Calculated properties

B3LYP-D4/C-PCM with no outer waters run on aqueous [MoO2(C4H3O6)(OH)(H2O)]²⁻, distorted octahedral, singlet, ligand bound by 1 alcohol O and 1 carboxyl O, protonated at alcohol O; ligand, in any protonation state: L-tartrate finished: bond length from Mo to the ligand's alcohol O = 1.939 Å, molybdenum–carboxyl oxygen bond length = 2.199 Å, Mo–O(oxo) bond distance = 1.718 Å, Mo–OH bond length = 1.933 Å, bond length R(Mo–OH₂) = 2.489 Å
B3LYP-D4/C-PCM with no outer waters run on [MoO2(C6H5O7)(OH)]²⁻ dissolved in water, distorted octahedral, singlet, ligand bound by 1 alcohol O and 2 carboxyl O, protonated at carboxyl O; ligand, in any protonation state: citrate finished: bond length from Mo to the ligand's alcohol O = 1.946 Å, minimum Mo–O_carboxyl bond distance = 2.256 Å, length of the longest molybdenum–carboxyl oxygen bond = 2.311 Å, Mo–O(oxo) bond distance = 1.719 Å, Mo–OH bond length = 1.933 Å